r2SCAN gives Zn2Pt2Zr (space group P2_1/m) a unscreened plasma energy of free electrons of 4.01 eV, a least unscreened plasma energy over polarisations of 3.42 eV, a lowest plasmon of 13.33 eV, a sunlight absorbed by an opaque piece of 46 %, a daylight through a 10 nm film of 24 % and a width of hyperbolic range of 0.00 eV.